Simulation summary

At the DFT (r2SCAN) level, TiTe in Pnma shows a mean Bader charge (Ti) of 1.23 e and a mean Bader charge (Te) of -1.23 e.
At the DFT (r2SCAN) level, Sr2Ni6B in Fm-3m, No. 225 shows a mean Bader charge (Sr) of 1.14 e, a mean Bader charge (Ni) of -0.30 e and a mean Bader charge (B) of -0.51 e.
At the DFT (r2SCAN) level, Zr2Fe3Co in R-3m, No. 166 shows a mean Bader charge (Zr) of 1.34 e, a mean Bader charge (Fe) of -0.59 e and a mean Bader charge (Co) of -0.89 e.
According to DFT (r2SCAN), LiCa2Si3 in Pnnm, No. 58 has a mean Bader charge (Li) of 0.85 e, a mean Bader charge (Ca) of 1.37 e and a mean Bader charge (Si) of -1.20 e.